Compound	Space group	Method	Bulk elastic modulus [GPa]
rhombohedral EuTi$_{16}$Ge$_{15}$O$_{48}$	No. 146	r2SCAN+U+rVV10	54
orthorhombic Zr$_3$ZnO	No. 63	r²SCAN	143
tetragonal Li$_9$WN$_5$	No. 82	r²SCAN	72
rhombohedral Rh$_3$RuO$_6$	No. 146	r²SCAN	251
rhombohedral Mn$_2$Co$_2$NiRhSn$_2$	No. 160	r²SCAN	164
Ba2Nb4O7	P4/mmm	r²SCAN	157
cubic Na$_4$NiGe$_4$O$_6$	No. 216	r²SCAN	78
tetragonal CoO$_2$	No. 141	r2SCAN+U	117
orthorhombic Mg$_4$TeS$_3$	No. 31	r²SCAN	53
SnGe2Si	Pc	r²SCAN	68
trigonal Ca$_7$Mg$_2$Sb$_2$Te$_6$	No. 164	r2SCAN+rVV10	42
monoclinic MgSb$_6$	No. 12	r2SCAN+rVV10	18
monoclinic PbHg$_5$Cd$_{12}$Se$_6$S$_{12}$	No. 8	r2SCAN+rVV10	56
trigonal CaMg$_2$Cl$_6$	No. 162	r²SCAN	41
orthorhombic Ti$_2$Mn$_2$GeAs	No. 26	r²SCAN	104
ThOs2P2	P3221	r2SCAN+rVV10	207
trigonal Ca$_2$YTh$_3$Sb$_6$	No. 162	r²SCAN	58
orthorhombic BaFeO$_4$	No. 62	r2SCAN+rVV10	60
tetragonal NaCa$_2$MgCo$_3$Si$_3$	No. 129	r2SCAN+rVV10	44
triclinic Na$_9$Ni$_5$Sn$_5$O$_{19}$	No. 1	r2SCAN+U	115
orthorhombic CuBS$_2$	No. 29	r2SCAN+rVV10	126
HfSi2N4	R-3m	r²SCAN	99
triclinic RuMo$_2$Te$_4$	No. 2	r2SCAN+rVV10	47
PbBiCuO2Te	P4/nmm	r2SCAN+rVV10	51